First-principles data

trigonal Y₃CuZn₂ intermetallic in P-3m1, trigonal by DFT (r2SCAN) => N(E) within ~0.2 eV of EF 0.794 states/eV per atom, ħω_p (directional average) 3.772 eV, intraband plasma frequency ωp (E ∥ ab) 3.966 eV, c-axis Drude plasma frequency 3.351 eV, directionally averaged resistivity–mean free path product 15.02 10⁻¹⁶ Ω m², basal-plane resistivity scaling figure of merit (ρ0λ) 13.59 10⁻¹⁶ Ω m²
Cu3Au-type Mn₃Ge, +2% biaxial strain in the (001) plane by hybrid DFT (HSE06) (remark: doubtful; without LO-TO splitting) => ω_max(Γ) 224 cm⁻¹
hexagonal zirconium copper phosphide (Zr₆CuP₂) in P-62m, hexagonal by DFT (r2SCAN) => N(E) within ~0.2 eV of EF 0.871 states/eV per atom
rocksalt CdS in Fm-3m, cubic, +0.5% uniaxial strain along [110] by mBJ => computed smallest direct gap 3.033 eV; vs expt.: unstrained CdS (wurtzite, P63mc): band gap 2.42 eV (at Γ)
tetragonal calcium gold gallium germanide (CaAu₂GaGe) in I4mm, tetragonal by DFT-LDA => N(E) within ~0.2 eV of EF 0.377 states/eV per atom
tetragonal Ge₂Sn in P4/nmm, tetragonal, on the lattice of Ni2Sn by SCAN+rVV10 => N(E) within ~0.2 eV of EF 0.342 states/eV per atom
AgIn2Sn in Cm by PET-OMAD-S (machine-learned potential) => volume per atom 23.2 A^3/atom
tetragonal lutetium molybdenum silicide (LuMo₂Si₂) in I4/mmm, tetragonal by OFR2 (remark: doubtful: it includes the strain energy of another functional's geometry) => formation energy -0.45 eV per atom
cubic YbCo₂ intermetallic in Fd-3m, cubic, +3% biaxial strain in the (001) plane, other dimensions held by DFT-LDA (remark: 4f moments left out) => magnetic moment per atom 0.49 μ_B/atom
orthorhombic MgCd₂SSe₂ in Cmc2₁, orthorhombic by DD-r²SCANH => computed electronic band gap 3.05 eV
rhombohedral ordered In₀.₅Al₀.₅Sb in R3m, rhombohedral by hybrid DFT (HSE06) => volume per atom 32.1 A^3/atom
Mg4ZnS5 in R3m by SevenNet-l3i5+D3(BJ) (machine-learned potential) => volume per atom 21.7 A^3/atom